Simulation summary

The reaction O-SiH3* + O3 → O-SiH2(OOOH)* (oxidant's insertion; following O-H* + SiH3(NiPr2) → O-SiH3* + HNiPr2; the grafted Si is bonded to one O of the surface) on silanol-terminated SiO2(101) in the α-cristobalite structure, αOH = 4.9 OH/nm² (single silanols only) (1.63 nm² slab cell) was studied in transition-state theory on r2SCAN+rVV10 (remark: not checked against measurements; one determinant describes ozone poorly), where its log10 k (s⁻¹) for barrier crossing from the adsorbed state, 300 °C equals 10.2 and its log10 k (s⁻¹) for barrier crossing from the adsorbed state, 400 °C equals 10.5.
The reaction PH3(g) → PH2* + H* (dissociative adsorption) at the two atoms of one dimer (bare Ge and bare Ge) on clean Si(001)-2×1, with its top three layers of Ge (2.36 nm² cell) was studied in transition-state theory on HSE06-D3(BJ)//r2SCAN+rVV10 (remark: r2SCAN+rVV10 missed its lab check on barriers), where its log10 k (s⁻¹) for barrier crossing from the adsorbed state, 800 °C equals 7.7 and its log10 k (s⁻¹) for barrier crossing from the adsorbed state, 1000 °C equals 8.4.
The reaction N-H* + AlMe2(OiPr) → N-AlMe2* + iPrOH (first ligand exchange) on β-Si3N4(0001) with 6.0 NH2 and 6.0 NH per nm² (1.50 nm² cell) was studied in transition-state theory on HSE06-D3(BJ)//r2SCAN+rVV10 (remark: r2SCAN+rVV10 missed its lab check on barriers; the products lie above the transition state), where its log10 k for the surface reaction of the adsorbed reactant (k in s⁻¹, 100 °C) equals -0.8, its log10 k for the surface reaction of the adsorbed reactant (k in s⁻¹, 200 °C) equals 2.1, its log10 k for the surface reaction of the adsorbed reactant (k in s⁻¹, 300 °C) equals 4.0 and its log10 k for the surface reaction of the adsorbed reactant (k in s⁻¹, 400 °C) equals 5.3.
The reaction SiH2Cl* + H* → SiH2* + HCl(g) (elimination from an adsorbed fragment; the group's Cl leaves with the other site's H, and its Si atom bonds to that site) at two neighbouring rebonded atoms at a step's foot (Si-SiH2Cl and Si-H) on stepped Si(001)-(2×1) with rebonded SB steps, H-terminated except at the reaction site (4.73 nm² slab cell) was studied in transition-state theory on ωB97M-V//r2SCAN+rVV10 (remark: not checked against measurements), where its log10 of the rate constant in s⁻¹ at 400 °C equals -9.7, its log10 of the rate constant in s⁻¹ at 600 °C equals -4.5, its log10 of the rate constant in s⁻¹ at 800 °C equals -1.2 and its log10 of the rate constant in s⁻¹ at 1000 °C equals 1.1.
Within transition-state theory on ωB97M-V//r2SCAN+rVV10, the etch step *Hf + *OH + HF(g) + H2O(g) → *Hf-F + H2O(g) + H2O(g) (HF turning OH into H2O, with H2O as the proton's relay) on amorphous HfO2 surface with an OH density of 6.7 nm⁻² (lateral cell area of 1.19 nm²) (remark: not checked against measurements; one patch of a glass that a learned potential made; the barrier may be largely the molecule's release from another site; the products lie above the transition state) is found to have a log10 k (k in s⁻¹) at 25 °C, starting from the adsorbed state of 5.3, a log10 k (k in s⁻¹) at 250 °C, starting from the adsorbed state of 8.4 and a log10 k (k in s⁻¹) at 600 °C, starting from the adsorbed state of 10.1.
The etch step *Al + *OH + HF(g) → *Al-F + H2O(g) (HF turning OH into H2O) on hydroxylated α-Al2O3(0001), with 5.1 terminal OH and 5.1 bridging OH per nm² (lateral cell area of 1.37 nm²) was studied in transition-state theory on HSE06-D3(BJ)//r2SCAN+rVV10 (remark: not checked against measurements; the products lie above the transition state), where its log10 k (k in s⁻¹) at 25 °C, starting from the adsorbed state equals 9.2, its log10 k (k in s⁻¹) at 250 °C, starting from the adsorbed state equals 10.6 and its log10 k (k in s⁻¹) at 600 °C, starting from the adsorbed state equals 11.3.
Within transition-state theory on RPBE//r2SCAN+rVV10, the reaction SiH3* → SiH2* + H* (decomposition of an adsorbed fragment; the group's H moves to a surface C atom that is two bonds from its site) at two neighbouring top atoms (C-SiH3 and bare C) on otherwise H-covered 4H-SiC(000-1) (0.98 nm² cell) (remark: r2SCAN+rVV10 missed its lab check on barriers) is found to have a log10 of the rate constant in s⁻¹ at 1100 °C of 10.5, a log10 of the rate constant in s⁻¹ at 1350 °C of 10.9 and a log10 of the rate constant in s⁻¹ at 1600 °C of 11.1.
The etch step (*Ge)3GeH + H2O(g) + H2O(g) → (*Ge)3Ge(OH) + H2(g) + H2O(g) (H2O replacing H, with a second H2O as the proton's relay) on Ge(111) surface with each topmost Ge atom bonded to one H atom (periodic slab with a lateral area of 1.25 nm²) was studied in transition-state theory on r2SCAN+rVV10 (remark: this method missed its lab check on barriers), where its log₁₀ of the surface reaction rate constant k (s⁻¹) from the adsorbed state at 25 °C equals -13.4, its log₁₀ of the surface reaction rate constant k (s⁻¹) from the adsorbed state at 250 °C equals -3.4 and its log₁₀ of the surface reaction rate constant k (s⁻¹) from the adsorbed state at 600 °C equals 1.8.